Simulation summary

Within PW91, ordered Ta0.5Nb0.5As0.5P0.5 (space group Cm) (-0.75% [010] uniaxial strain) is found to have a theoretical electronic band gap of 0.00 eV.